Computed values

* Ba3Rh2Zn7 [I4/mmm, no. 139]: DFT-r2SCAN relative area of the {001} form in the equilibrium morphology 44.6 %
* Li3FeCr2O6 [C2/m, no. 12]: DFT-r2SCAN net spin moment 0.00 μB/atom
* AlSbO4 [I41md, no. 109]: DFT-r2SCAN shear modulus G 131 GPa, Young's modulus 328 GPa
* Sc3SiN2 [P63/mmc], face: (0 0 1): r²SCAN, with faces that a learned potential relaxed and DFT didn't E_form of a 5 nm particle from MLFF-relaxed slabs not re-relaxed in DFT -1.431 eV atom⁻¹
* NiGa5 [I4/mcm]: DFT-r2SCAN calculated density 7.15 g/cm^3, formation energy with respect to competing phases 35 meV atom⁻¹, cohesive energy Ec 3.29 eV atom⁻¹, DOS(EF) 0.21 per eV per atom
* Ca12(SO)(O2)5F12 [P1, no. 1]: DFT-r2SCAN shear modulus G 39 GPa, Young's modulus 102 GPa
* ordered Mg0.25Zn0.75O [Cm, no. 8]: the study of doping limits (r²SCAN, against HSE06's band edges) EC − EF at the n-type doping limit -1.527 eV, E_pin(p-type) − E_VBM 0.24 eV
* Nb2PdTe6 [P-31m, no. 162]: r²SCAN+rVV10 ionisation energy of a free-standing layer 4.58 eV, vacuum level difference across the freestanding monolayer 0.00 eV, calculated bandgap difference ΔEg (isolated layer minus bulk crystal) 0.00 eV, net magnetic moment per unit area of a freestanding monolayer 5.6 μB per nm², exfoliation energy per unit area 22.1 meV Å⁻²